Computed values

| compound | case | method | remark | molecular ΔE_ads (negative for binding) [eV] |
|---|---|---|---|---|
| amorphous SiO₂ with 4.1×10¹⁴ OH/cm² | tris(acetylacetonato)ruthenium adsorbed on a full inhibitor layer of (dimethylamino)trimethylsilane (bound by SiMe3(NMe2) + H* → SiC3H9* + C2H7N; 2.8 per nm²), 1.45 nm² periodic slab model | optB88-vdW//r2SCAN+rVV10 | not checked against measurements; crowded by its periodic images; one patch of a glass that a learned potential made; the slab has a lower form | -1.24 |